{"formula": "CH2C(O)CCHCHC(ads) → CHC(O)CCHCHC(ads) + H(ads) on the Pt(111) surface", "xc": "rev-vdW-DF2", "remark": "this method missed its lab check", "activation barrier from the adsorbed reactant [eV]": 0.66}
{"formula": "the gas-phase dissociation VPhCl3 → VCl3 + Ph", "xc": "r2SCAN-D4//ωB97X-D3(BJ)", "remark": "not checked against measurements", "bond dissociation energy at 0 K [eV]": 2.37}
{"formula": "tetragonal perovskite BaTiO3", "case": "Li incorporated on the Ba sublattice", "xc": "r2SCAN with HSE06 band edges", "remark": "the perfect host is probably unstable at 0 K; the host's gap is unsure; the carriers probably lie mostly on the host's atoms; this method missed its lab check", "transition level above valence band (+1/-1) [eV]": 0.50, "transition level below conduction band (+1/-1) [eV]": 2.81}
{"formula": "reaction MoO(acac)2(OH)* → MoO2(acac)2* + H* on Mo(321)", "case": "acac: acetylacetonate", "xc": "harmonic transition-state theory on optB88-vdW//rev-vdW-DF2", "remark": "the same calculation in rev-vdW-DF2 missed its lab check on barriers; a lower minimum than the products' lies just after the saddle", "log10 of the backward rate constant in s⁻¹ (300 °C, per site at unit coverages)": 3.9}